First-principles data

Q: What does r²SCAN give for K3CaZn2F9 [P-3m1]?
A: The electron effective mass is 0.54 m_e.

Task: estimate the r²SCAN result for Ba2Zn4In3Al [P-4m2].
Answer: mean Bader basin volume (Ba) 27.6 Å³, mean Bader basin volume (Zn) 21.9 Å³, mean Bader basin volume (In) 27.7 Å³ and mean Bader basin volume (Al) 21.5 Å³

Task: estimate the r²SCAN result for Zr8Al [I4/mmm].
Answer: elastic constant (C11) 150 GPa, elastic constant (C12) 64.1 GPa, elastic constant (C13) 74.9 GPa, elastic constant (C33) 123 GPa, elastic constant (C44) 55.5 GPa and elastic constant (C66) 27.6 GPa

Task: estimate the r²SCAN+rVV10 result for Pt2S3 [R-3m].
Answer: states at the Fermi level 0.21 per eV per atom

Task: estimate the r²SCAN+rVV10 result for SrCaNiGa [R3m].
Answer: interband ε2 (3 eV) 4.2 and interband ε2 (5 eV) 2.5

Q: What does GW (G0W0@r²SCAN) give for BaAu2(SO4)4 [C2/m]?
A: The theoretical band gap is 4.7 eV.

Q: What does r²SCAN give for Ti2NiPtCu2Al2 [P-4m2]?
A: The electrons per atom (filled shells, Ti 3d) is 3.0, the band centre from the Fermi level (filled shells, Ti 3d) is -2.26 eV, the electrons per atom (filled shells, Ni 3d) is 8.8, the band centre from the Fermi level (filled shells, Ni 3d) is -2.27 eV, the electrons per atom (filled shells, Pt 5d) is 8.9 and the band centre from the Fermi level (filled shells, Pt 5d) is -4.40 eV.

Task: estimate the r²SCAN result for TmV6Sn6 [P6/mmm].
Answer: unscreened plasma energy of free electrons 2.05 eV, least unscreened plasma energy over polarisations 1.83 eV, lowest plasmon 16.87 eV, sunlight absorbed by an opaque piece 47 %, daylight through a 10 nm film 30 % and width of hyperbolic range 0.00 eV

Task: estimate the r²SCAN result for LiSiS2 [P2/m].
Answer: field gradient Vzz (Si) -4.58 ×10²¹ V/m² and field gradient's asymmetry (Si) 0.56

Q: What does r²SCAN give for Pa2RhC2 [I4/mmm]?
A: The band centre from the Fermi level (filled shells, C 2p) is -3.00 eV.

Task: estimate the r²SCAN shifted to the HSE06 gap result for TlPdRhF6 [P312].
Answer: refractive index at long wavelengths 1.72, electronic permittivity 2.96, refractive index at 589 nm 1.77, birefringence at long wavelengths 0.048, birefringence at 589 nm 0.061 and Abbe number 15

Task: estimate the r²SCAN result for La2RhSi3 [Fmmm].
Answer: mean interband ε2 from 800 to 2500 nm 27